Calculated properties

We ran r2SCAN meta-GGA on Ir2MoWO10 (Cm) (remark: doubtful: it includes the strain energy of another functional's geometry) and found that its ΔE_mix vs. Amm2 IrMoO5 and Amm2 IrWO5 is -0.882 meV atom⁻¹.